{"formula": "Ca2Ni3GaGe4", "sg": "P-4m2", "case": "neutral Ni-on-Ge antisite (site 2 of 3), 30-atom cell, from the pure elements", "xc": "r2SCAN+rVV10", "formation energy [eV]": 0.91}